First-principles data

Within PBE0@PBE, a nanosheet of AlSe (space group C2/m, No. 12) (1 layer thick) is found to have a conduction band minimum below the vacuum level of 2.86 eV.
ordered GeSe₀.₅S₁.₅ (space group C2, No. 5) was studied in PET-OMat-S (machine-learned potential), where its bulk elastic modulus equals 18 GPa.